Computed values

With r²SCAN, we obtain for MgAl4O7 in C2/c a formation energy of -3.2 eV per atom.